zinc chromium tantalum oxide Zn2CrTa2O8 [C2/c]
functional: r2SCAN+U
hole effective mass along [010]: 7.3 m_0
m*_h (15° off [10−1]): 33 m_0

intermetallic CeThSn6 [P4/mmm], tin-119 Mössbauer spectra
functional: r²SCAN
mean isomer shift δ with respect to CaSnO3 or SnO2: 2.39 mm/s